Calculated properties

formula  system  method  remark  result
interstitial H in amorphous Ga-Zn oxide (Ga:Zn = 1:2)  156-atom sample no. 5  HSE06 (relaxed in HSE06) + transition-state theory with r2SCAN prefactors  a learned potential made the glass; the activation energy is too high, to judge by measurements  log10 defect diffusivity (cm²/s), 100 °C, EF at conduction band minimum, trapping at q = -1 -20.3; log10 defect diffusivity (cm²/s), 200 °C, EF at conduction band minimum, trapping at q = -1 -16.4; log10 defect diffusivity (cm²/s), 300 °C, EF at conduction band minimum, trapping at q = -1 -13.9; log10 defect diffusivity (cm²/s), 400 °C, EF at conduction band minimum, trapping at q = -1 -12.1
oxygen vacancy in 2:3:1 amorphous In-Ga-Zn oxide (In:Ga:Zn cation ratio)  174-atom sample no. 4  r2SCAN + transition-state theory  a learned potential made the glass; not checked against measurements; corrected for the glass's own relaxation  log10 of the defect diffusivity in cm²/s, charge +2, 100 °C -18.8; log10 of the defect diffusivity in cm²/s, charge +2, 200 °C -14.9; log10 of the defect diffusivity in cm²/s, charge +2, 300 °C -12.4; log10 of the defect diffusivity in cm²/s, charge +2, 400 °C -10.7
oxygen vacancy in 1:4:1 amorphous In-Ga-Zn oxide (In:Ga:Zn cation ratio)  mean over samples  HSE06 (relaxed in HSE06) + transition-state theory with r2SCAN prefactors  a learned potential made the glass; not checked against measurements  log10 of the defect diffusivity in cm²/s, charge +2, 100 °C -21.7; log10 of the defect diffusivity in cm²/s, charge +2, 200 °C -17.5; log10 of the defect diffusivity in cm²/s, charge +2, 300 °C -14.7; log10 of the defect diffusivity in cm²/s, charge +2, 400 °C -12.8
interstitial hydrogen in amorphous indium gallium zinc oxide (In:Ga:Zn = 1:2:1)  171-atom sample no. 5  DD-PBE0 + transition-state theory with r2SCAN prefactors  a learned potential made the glass; the activation energy is too high, to judge by measurements; the highest saddle's energy is only estimated  log10 of the defect diffusivity in cm²/s, charge +1, 100 °C -16.9; log10 of the defect diffusivity in cm²/s, charge +1, 200 °C -13.7; log10 of the defect diffusivity in cm²/s, charge +1, 300 °C -11.6; log10 of the defect diffusivity in cm²/s, charge +1, 400 °C -10.2
interstitial hydrogen in amorphous indium gallium zinc oxide (In:Ga:Zn = 4:1:1)  174-atom sample no. 1  r2SCAN + transition-state theory  a learned potential made the glass; the activation energy is too high, to judge by measurements  log10 of the defect diffusivity in cm²/s, charge +1, 100 °C -20.8; log10 of the defect diffusivity in cm²/s, charge +1, 200 °C -16.7; log10 of the defect diffusivity in cm²/s, charge +1, 300 °C -14.0; log10 of the defect diffusivity in cm²/s, charge +1, 400 °C -12.2
oxygen vacancy in 1:3:2 amorphous In-Ga-Zn oxide (In:Ga:Zn cation ratio)  168-atom sample no. 7  HISS + transition-state theory with r2SCAN prefactors  a learned potential made the glass; not checked against measurements  log10 defect diffusivity (cm²/s), 100 °C, EF at conduction band minimum, trapping at q = 0 -41.1; log10 defect diffusivity (cm²/s), 200 °C, EF at conduction band minimum, trapping at q = 0 -32.5; log10 defect diffusivity (cm²/s), 300 °C, EF at conduction band minimum, trapping at q = 0 -26.9; log10 defect diffusivity (cm²/s), 400 °C, EF at conduction band minimum, trapping at q = 0 -23.0
interstitial hydrogen in amorphous indium gallium zinc oxide (In:Ga:Zn = 3:2:1)  174-atom sample no. 3  r2SCAN + transition-state theory  a learned potential made the glass; the activation energy is too high, to judge by measurements  log10 of the defect diffusivity in cm²/s, charge +1, 100 °C -18.8; log10 of the defect diffusivity in cm²/s, charge +1, 200 °C -14.8; log10 of the defect diffusivity in cm²/s, charge +1, 300 °C -12.2; log10 of the defect diffusivity in cm²/s, charge +1, 400 °C -10.4
a-In-Zn-O (In:Zn = 1:3) containing an H_i defect  mean over samples  r2SCAN + transition-state theory  a learned potential made the glass; the activation energy is too high, to judge by measurements  log10 defect diffusivity (cm²/s), 100 °C, EF at conduction band minimum, trapping at q = -1 -18.7; log10 defect diffusivity (cm²/s), 200 °C, EF at conduction band minimum, trapping at q = -1 -15.0; log10 defect diffusivity (cm²/s), 300 °C, EF at conduction band minimum, trapping at q = -1 -12.5; log10 defect diffusivity (cm²/s), 400 °C, EF at conduction band minimum, trapping at q = -1 -10.8
interstitial hydrogen in amorphous indium gallium zinc oxide (In:Ga:Zn = 3:1:2)  168-atom sample no. 1  HSE06 + transition-state theory with r2SCAN prefactors  a learned potential made the glass; the activation energy is too high, to judge by measurements  log10 of the defect diffusivity in cm²/s, charge +1, 100 °C -15.0; log10 of the defect diffusivity in cm²/s, charge +1, 200 °C -12.4; log10 of the defect diffusivity in cm²/s, charge +1, 300 °C -10.7; log10 of the defect diffusivity in cm²/s, charge +1, 400 °C -9.5
oxygen vacancy in 2:1:2 amorphous In-Ga-Zn oxide (In:Ga:Zn cation ratio)  161-atom sample no. 3  HSE06 (relaxed in HSE06) + transition-state theory with r2SCAN prefactors  a learned potential made the glass; not checked against measurements  log10 defect diffusivity (cm²/s), 100 °C, EF at conduction band minimum, trapping at q = 0 -19.7; log10 defect diffusivity (cm²/s), 200 °C, EF at conduction band minimum, trapping at q = 0 -15.9; log10 defect diffusivity (cm²/s), 300 °C, EF at conduction band minimum, trapping at q = 0 -13.4; log10 defect diffusivity (cm²/s), 400 °C, EF at conduction band minimum, trapping at q = 0 -11.8
an O vacancy in amorphous In-Ga-Zn oxide (In:Ga:Zn = 2:1:1)  171-atom sample no. 1  HSE06 (relaxed in HSE06) + transition-state theory with r2SCAN prefactors  a learned potential made the glass; not checked against measurements; corrected for the glass's own relaxation  log10 defect diffusivity (cm²/s), 100 °C, EF at conduction band minimum, trapping at q = 0 -19.9; log10 defect diffusivity (cm²/s), 200 °C, EF at conduction band minimum, trapping at q = 0 -15.8; log10 defect diffusivity (cm²/s), 300 °C, EF at conduction band minimum, trapping at q = 0 -13.1; log10 defect diffusivity (cm²/s), 400 °C, EF at conduction band minimum, trapping at q = 0 -11.3
interstitial hydrogen in amorphous indium gallium zinc oxide (In:Ga:Zn = 2:1:3)  162-atom sample no. 7  HISS + transition-state theory with r2SCAN prefactors  a learned potential made the glass; the activation energy is too high, to judge by measurements; the highest saddle's energy is only estimated  log10 defect diffusivity (cm²/s), 100 °C, EF at conduction band minimum, trapping at q = -1 -20.9; log10 defect diffusivity (cm²/s), 200 °C, EF at conduction band minimum, trapping at q = -1 -16.7; log10 defect diffusivity (cm²/s), 300 °C, EF at conduction band minimum, trapping at q = -1 -14.0; log10 defect diffusivity (cm²/s), 400 °C, EF at conduction band minimum, trapping at q = -1 -12.0
H at an interstitial site in low-density amorphous InGaZnO4, ρ = 5.53 g cm⁻³  168-atom sample no. 6  r2SCAN + transition-state theory  a learned potential made the glass; the activation energy is too high, to judge by measurements  log10 defect diffusivity (cm²/s), 100 °C, EF at conduction band minimum, trapping at q = -1 -19.8; log10 defect diffusivity (cm²/s), 200 °C, EF at conduction band minimum, trapping at q = -1 -16.3; log10 defect diffusivity (cm²/s), 300 °C, EF at conduction band minimum, trapping at q = -1 -14.0; log10 defect diffusivity (cm²/s), 400 °C, EF at conduction band minimum, trapping at q = -1 -12.4
a-In-Zn-O (In:Zn = 5:1) containing an H_i defect  174-atom sample no. 1  HSE06 (relaxed in HSE06) + transition-state theory with r2SCAN prefactors  a learned potential made the glass; the activation energy is too high, to judge by measurements  log10 of the defect diffusivity in cm²/s, charge +1, 100 °C -17.0; log10 of the defect diffusivity in cm²/s, charge +1, 200 °C -13.9; log10 of the defect diffusivity in cm²/s, charge +1, 300 °C -11.9; log10 of the defect diffusivity in cm²/s, charge +1, 400 °C -10.5
missing oxygen atom in amorphous In-Zn oxide with an In-to-Zn atomic ratio of 2:1  mean over samples  r2SCAN + transition-state theory  a learned potential made the glass; not checked against measurements  log10 of the defect diffusivity in cm²/s, charge +2, 100 °C -15.6; log10 of the defect diffusivity in cm²/s, charge +2, 200 °C -12.4; log10 of the defect diffusivity in cm²/s, charge +2, 300 °C -10.4; log10 of the defect diffusivity in cm²/s, charge +2, 400 °C -9.0
oxygen vacancy in 5:1:3 amorphous In-Ga-Zn oxide (In:Ga:Zn cation ratio)  168-atom sample no. 2  DD-PBE0 + transition-state theory with r2SCAN prefactors  a learned potential made the glass; not checked against measurements; the highest saddle's energy is only estimated; corrected for the glass's own relaxation  log10 of the defect diffusivity in cm²/s, charge +2, 100 °C -18.0; log10 of the defect diffusivity in cm²/s, charge +2, 200 °C -14.7; log10 of the defect diffusivity in cm²/s, charge +2, 300 °C -12.6; log10 of the defect diffusivity in cm²/s, charge +2, 400 °C -11.1
an O vacancy in amorphous Ga2O3  180-atom sample no. 1  HISS + transition-state theory with r2SCAN prefactors  a learned potential made the glass; not checked against measurements; the highest saddle's energy is only estimated  log10 defect diffusivity (cm²/s), 100 °C, EF at conduction band minimum, trapping at q = 0 -44.0; log10 defect diffusivity (cm²/s), 200 °C, EF at conduction band minimum, trapping at q = 0 -34.7; log10 defect diffusivity (cm²/s), 300 °C, EF at conduction band minimum, trapping at q = 0 -28.7; log10 defect diffusivity (cm²/s), 400 °C, EF at conduction band minimum, trapping at q = 0 -24.4
a-Ga-Zn-O (Ga:Zn = 1:5) containing an H_i defect  mean over samples  HISS + transition-state theory with r2SCAN prefactors  a learned potential made the glass; the activation energy is too high, to judge by measurements  log10 defect diffusivity (cm²/s), 100 °C, EF at conduction band minimum, trapping at q = -1 -19.5; log10 defect diffusivity (cm²/s), 200 °C, EF at conduction band minimum, trapping at q = -1 -15.6; log10 defect diffusivity (cm²/s), 300 °C, EF at conduction band minimum, trapping at q = -1 -13.1; log10 defect diffusivity (cm²/s), 400 °C, EF at conduction band minimum, trapping at q = -1 -11.3
a-Ga-Zn-O (Ga:Zn = 5:1) containing an H_i defect  174-atom sample no. 1  HSE06 (relaxed in HSE06) + transition-state theory with r2SCAN prefactors  a learned potential made the glass; the activation energy is too high, to judge by measurements  log10 defect diffusivity (cm²/s), 100 °C, EF at conduction band minimum, trapping at q = -1 -19.9; log10 defect diffusivity (cm²/s), 200 °C, EF at conduction band minimum, trapping at q = -1 -16.1; log10 defect diffusivity (cm²/s), 300 °C, EF at conduction band minimum, trapping at q = -1 -13.5; log10 defect diffusivity (cm²/s), 400 °C, EF at conduction band minimum, trapping at q = -1 -11.7
a-In-Ga-O (In:Ga = 1:2) containing an H_i defect  180-atom sample no. 5  HSE06 + transition-state theory with r2SCAN prefactors  a learned potential made the glass; the activation energy is too high, to judge by measurements  log10 of the defect diffusivity in cm²/s, charge +1, 100 °C -18.2; log10 of the defect diffusivity in cm²/s, charge +1, 200 °C -14.5; log10 of the defect diffusivity in cm²/s, charge +1, 300 °C -12.1; log10 of the defect diffusivity in cm²/s, charge +1, 400 °C -10.4
interstitial hydrogen in amorphous indium gallium zinc oxide (In:Ga:Zn = 5:1:6)  mean over samples  DD-PBE0 + transition-state theory with r2SCAN prefactors  a learned potential made the glass; the activation energy is too high, to judge by measurements  log10 defect diffusivity (cm²/s), 100 °C, EF at conduction band minimum, trapping at q = -1 -15.9; log10 defect diffusivity (cm²/s), 200 °C, EF at conduction band minimum, trapping at q = -1 -12.9; log10 defect diffusivity (cm²/s), 300 °C, EF at conduction band minimum, trapping at q = -1 -10.9; log10 defect diffusivity (cm²/s), 400 °C, EF at conduction band minimum, trapping at q = -1 -9.5
a-Ga-Zn-O (Ga:Zn = 1:1) containing an H_i defect  162-atom sample no. 6  HISS + transition-state theory with r2SCAN prefactors  a learned potential made the glass; the activation energy is too high, to judge by measurements  log10 defect diffusivity (cm²/s), 100 °C, EF at conduction band minimum, trapping at q = -1 -19.6; log10 defect diffusivity (cm²/s), 200 °C, EF at conduction band minimum, trapping at q = -1 -15.9; log10 defect diffusivity (cm²/s), 300 °C, EF at conduction band minimum, trapping at q = -1 -13.5; log10 defect diffusivity (cm²/s), 400 °C, EF at conduction band minimum, trapping at q = -1 -11.8
missing oxygen atom in amorphous In-Ga oxide with an In-to-Ga atomic ratio of 1:1  180-atom sample no. 7  HISS + transition-state theory with r2SCAN prefactors  a learned potential made the glass; not checked against measurements; corrected for the glass's own relaxation  log10 defect diffusivity (cm²/s), 100 °C, EF at conduction band minimum, trapping at q = 0 -24.7; log10 defect diffusivity (cm²/s), 200 °C, EF at conduction band minimum, trapping at q = 0 -19.9; log10 defect diffusivity (cm²/s), 300 °C, EF at conduction band minimum, trapping at q = 0 -16.8; log10 defect diffusivity (cm²/s), 400 °C, EF at conduction band minimum, trapping at q = 0 -14.6
missing oxygen atom in amorphous In-Ga oxide with an In-to-Ga atomic ratio of 1:5  180-atom sample no. 5  HISS + transition-state theory with r2SCAN prefactors  a learned potential made the glass; not checked against measurements  log10 of the defect diffusivity in cm²/s, charge +2, 100 °C -23.4; log10 of the defect diffusivity in cm²/s, charge +2, 200 °C -18.5; log10 of the defect diffusivity in cm²/s, charge +2, 300 °C -15.4; log10 of the defect diffusivity in cm²/s, charge +2, 400 °C -13.3
an O vacancy in amorphous In-Ga-Zn oxide (In:Ga:Zn = 1:1:4)  156-atom sample no. 5  HISS + transition-state theory with r2SCAN prefactors  a learned potential made the glass; not checked against measurements; the highest saddle's energy is only estimated; corrected for the glass's own relaxation  log10 of the defect diffusivity in cm²/s, charge +2, 100 °C -21.3; log10 of the defect diffusivity in cm²/s, charge +2, 200 °C -17.1; log10 of the defect diffusivity in cm²/s, charge +2, 300 °C -14.4; log10 of the defect diffusivity in cm²/s, charge +2, 400 °C -12.5
a-Ga-Zn-O (Ga:Zn = 2:1) containing an H_i defect  168-atom sample no. 4  HSE06 + transition-state theory with r2SCAN prefactors  a learned potential made the glass; the activation energy is too high, to judge by measurements  log10 of the defect diffusivity in cm²/s, charge +1, 100 °C -19.6; log10 of the defect diffusivity in cm²/s, charge +1, 200 °C -15.4; log10 of the defect diffusivity in cm²/s, charge +1, 300 °C -12.8; log10 of the defect diffusivity in cm²/s, charge +1, 400 °C -11.0
H interstitial defect in amorphous In2O3  180-atom sample no. 1  DD-PBE0 + transition-state theory with r2SCAN prefactors  a learned potential made the glass; the activation energy is too high, to judge by measurements  log10 of the defect diffusivity in cm²/s, charge +1, 100 °C -16.7; log10 of the defect diffusivity in cm²/s, charge +1, 200 °C -13.7; log10 of the defect diffusivity in cm²/s, charge +1, 300 °C -11.7; log10 of the defect diffusivity in cm²/s, charge +1, 400 °C -10.2
a-In-Ga-O (In:Ga = 3:1) containing an H_i defect  180-atom sample no. 6  HSE06 (relaxed in HSE06) + transition-state theory with r2SCAN prefactors  a learned potential made the glass; the activation energy is too high, to judge by measurements  log10 of the defect diffusivity in cm²/s, charge +1, 100 °C -15.0; log10 of the defect diffusivity in cm²/s, charge +1, 200 °C -12.4; log10 of the defect diffusivity in cm²/s, charge +1, 300 °C -10.7; log10 of the defect diffusivity in cm²/s, charge +1, 400 °C -9.5
an O vacancy in amorphous In-Zn oxide (In:Zn = 1:1)  mean over samples  DD-PBE0 + transition-state theory with r2SCAN prefactors  a learned potential made the glass; not checked against measurements  log10 of the defect diffusivity in cm²/s, charge +2, 100 °C -18.6; log10 of the defect diffusivity in cm²/s, charge +2, 200 °C -15.1; log10 of the defect diffusivity in cm²/s, charge +2, 300 °C -12.9; log10 of the defect diffusivity in cm²/s, charge +2, 400 °C -11.3
a-In-Zn-O (In:Zn = 1:2) containing an H_i defect  156-atom sample no. 2  HSE06 + transition-state theory with r2SCAN prefactors  a learned potential made the glass; the activation energy is too high, to judge by measurements; corrected for the glass's own relaxation  log10 of the defect diffusivity in cm²/s, charge +1, 100 °C -19.3; log10 of the defect diffusivity in cm²/s, charge +1, 200 °C -15.5; log10 of the defect diffusivity in cm²/s, charge +1, 300 °C -13.0; log10 of the defect diffusivity in cm²/s, charge +1, 400 °C -11.3
interstitial H in amorphous In-Ga-Zn oxide (In:Ga:Zn = 1:3:6)  154-atom sample no. 3  HSE06 (relaxed in HSE06) + transition-state theory with r2SCAN prefactors  a learned potential made the glass; the activation energy is too high, to judge by measurements  log10 defect diffusivity (cm²/s), 400 °C, EF at conduction band minimum, trapping at q = -1 -10.5